[PBEsol] TlVO3 (Pbcm): cell volume per atom = 16 Å³/atom
[VASP (PBE) with frozen cores] strained W (glide −1%, normal +1%) (remark: counted from the easy core): energy of the hard-core configuration = 145 meV per b
[r2SCAN] cubic Y-Ni-Rh compound Y2NiRh (111) surface (Fm-3m), non-spin-polarized: workfunction = 3.0 eV
[r2SCAN] rhombohedral ScHf2S6 (scandium hafnium sulfide) (R-3m): volumetric mass density = 4.73 g/cm³, decomposition energy (negative if stable) = 141 meV per atom, cohesive energy of the solid = 5.51 eV atom⁻¹, D(E_F) = 0.23 per eV per atom
[r2SCAN] tetragonal magnesium boronitride (P4/mmm): enthalpy of formation = -1.0 eV atom⁻¹
[r2SCAN] PbPtS2 (P4212): volumetric mass density = 8.68 g/cm³, cohesive energy of the solid = 4.10 eV atom⁻¹, D(E_F) = 0.027 per eV per atom
[r²SCAN+rVV10] TaV (R-3m): volumetric mass density = 12.29 g/cm³, decomposition energy (negative if stable) = 28 meV per atom, cohesive energy of the solid = 6.71 eV atom⁻¹, D(E_F) = 1.04 per eV per atom
[r2SCAN] orthorhombic La-Y-Ni compound LaYNi3 (Aem2): cell volume per atom = 18 Å³/atom
[HSE06+D3] MgAl2Se4 (R-3m): enthalpy of formation = -1.1 eV atom⁻¹
[r²SCAN+D4] YNbN2Cl2 (I4mm): cell volume per atom = 20 Å³/atom
[DD-r²SCANH] NaVO2(OH)2 (Fdd2): lowest direct band-to-band transition energy minus band gap in DD-r2SCANH = 0.00 eV
[VASP (PBEsol)] aluminum-doped 4H-SiC with a doping concentration of 10^17.8 cm⁻³, annealed at 1200 °C after growth at 2000 °C, an anion share of 0.5 and a hydrogen pressure of 10^−1 bar (remark: hydrogen from H2 or its compound with the anion, whichever gives it the lower chemical potential): log10 of the hole concentration in cm⁻³ = 17.31, log10 of the number of compensating elementary charges per cm³ = 14.75, supersaturation (μ − μ_sat) = -1.65 eV